When NiAs-type barium oxide (-2.4% biaxial strain in the (11-20) plane, other dimensions held) is calculated with PBEsol, the optical transition energy (median) is 7.544 eV, the strain energy E_s is 14.40 meV/atom and the direction-averaged in-plane stress σ_ip (positive for tension) is -4.801 GPa.